At the PBEsol level, LiBiTiSnO6 (space group No. 146) (+0.75% [11-20] uniaxial strain) (remark: doubtful) shows a hole mass (harmonic mean over directions) of 2.260 m_e.
According to r²SCAN+D3(BJ), LaYAl2O6 (space group No. 155) (+2.4% [11-20] uniaxial strain) (remark: doubtful: the cells may differ in a second way, such as a distortion that only some of them made, so their differences needn't come from the stated change) has a hole mass (harmonic mean over directions) of 1.084 m_e and an energy relative to the unstrained cell of 5.614 meV/atom.
At the PBEsol level, LiBiTi2O6 (space group No. 146) (under biaxial strain of +2% in the (0001) plane, other dimensions fixed) shows a hole mass (harmonic mean over directions) of 2.326 m_e, an energy relative to the unstrained cell of 8.125 meV/atom and a mean in-plane stress, positive in tension of 5.516 GPa.
According to r²SCAN, BaCdPF (space group No. 129) has a hole mass (harmonic mean over directions) of 0.499 m_e.
At the r²SCAN level, Mg2Cl3Br (space group No. 187) (remark: doubtful) shows a hole mass (harmonic mean over directions) of 3.037 m_e.
At the LDA level, GeSiO4 (space group No. 4) (at 4 GPa) (remark: doubtful) shows a hole mass (harmonic mean over directions) of 3.000 m_e.
At the rVV10 level, GeS2 (space group No. 72) (under biaxial strain of +2.4% in the (001) plane, other dimensions fixed) shows a hole mass (harmonic mean over directions) of 1.900 m_e, an energy relative to the unstrained cell of 2.357 meV/atom and a mean in-plane stress, positive in tension of 0.559 GPa.
At the PBE level, Al2PAs (space group R3m) shows a hole mass (harmonic mean over directions) of 0.287 m_e.